Calculated properties

Task: estimate the GGA-PBE result for a 2D sheet of CdF2 (uniaxial strain ε_xx = +0.8%, x ∥ shortest lattice vector).
Answer: softest optical mode frequency at q = 0 (negative if unstable) 225.8 cm⁻¹